{"compound": "Ta2MnCo3", "space_group": "R-3m", "system": "(11-23) surface", "method": "r²SCAN", "surface formation energy [J/m²]": 2.75}
{"compound": "AgI", "space_group": "I4/mmm", "system": "(001) surface", "method": "r2SCAN+rVV10", "ionization potential (IP) [eV]": 4.87}
{"compound": "tetragonal BaC2", "space_group": "I4/mmm", "method": "PBE0", "volume per atom [A^3/atom]": 23.0}
{"compound": "TiMo3Te8", "space_group": "P-3m1", "method": "r2SCAN+D4", "net magnetic moment μ [μ_B/atom]": 0.00}
{"compound": "ordered W0.5Mo0.5SeS", "space_group": "P-6m2", "system": "(10-14) surface", "method": "r2SCAN+rVV10", "remark": "may be polar", "surface formation energy [J/m²]": 1.24}
{"compound": "Pt2B", "space_group": "Pnnm", "system": "(111) surface", "method": "r²SCAN", "workfunction [eV]": 5.51}
{"compound": "PdHfS2", "space_group": "P3m1", "method": "r2SCAN+rVV10", "density [g cm⁻³]": 7.63, "energy relative to the most stable decomposition products [meV/atom]": 161, "cohesion energy [eV/atom]": 5.54}
{"compound": "NiSc", "space_group": "Pnma", "method": "r²SCAN", "density [g cm⁻³]": 5.28, "energy relative to the most stable decomposition products [meV/atom]": 20, "cohesion energy [eV/atom]": 4.79, "total density of states (TDOS) at E_F [per eV per atom]": 0.70}
{"compound": "O64RuZr31", "space_group": "P-42m", "method": "r²SCAN", "volume per atom [A^3/atom]": 11.2}
{"compound": "As2HfMg", "space_group": "I4_1/amd", "system": "H_i defect", "method": "r²SCAN", "binding energy of an extra hydrogen atom to the host lattice [eV]": -0.99, "effective volume of one added hydrogen atom [Å³]": 1.3}
{"compound": "AlPt2Zn", "space_group": "P2_1", "system": "(100) surface", "method": "r2SCAN+rVV10", "surface formation energy [J/m²]": 1.68}
{"compound": "LiO6SbSm2", "space_group": "P2_1/c", "method": "r²SCAN", "density [g cm⁻³]": 7.14, "energy relative to the most stable decomposition products [meV/atom]": 4}